Simulation summary

monoclinic HfO2 in P21/c, Cu substitutional on Hf, charge -2, spin 1/2, about C1 symmetry, nucleus: Cu with 4 O at 1.91 to 2.11 Å, part of the defect and with the most spin
functional: DD-PBE0 on HSE06 geometries
remark: transition-metal guests' couplings missed their lab check; the orbital term is left out, and may be large
axial ⁶³Cu hyperfine coupling b (A∥ = a + 2b): -283 MHz